Simulation summary

Within transition-state theory on r2SCAN+rVV10, an isolated aluminum adatom on the (111) surface of copper subjected to 1.5% tensile biaxial strain (remark: not checked against measurements; only a scale, as the barrier is under 3 kT) is found to have a rate per path of hopping in the easiest direction (25 °C) of 4.2e+11 s⁻¹, a rate per path of hopping in the easiest direction (100 °C) of 6.1e+11 s⁻¹, a rate per path of hopping in the easiest direction (250 °C) of 9.2e+11 s⁻¹ and a rate per path of hopping in the easiest direction (400 °C) of 1.2e+12 s⁻¹.
Within transition-state theory on RPBE with r2SCAN+rVV10's prefactor, a single Ir adatom on Ru(0001) under 1.5% of biaxial compression (remark: not checked against measurements) is found to have a rate per path of hopping in the easiest direction (25 °C) of 130000 s⁻¹, a rate per path of hopping in the easiest direction (100 °C) of 3.7e+06 s⁻¹, a rate per path of hopping in the easiest direction (250 °C) of 1.8e+08 s⁻¹ and a rate per path of hopping in the easiest direction (400 °C) of 1.5e+09 s⁻¹.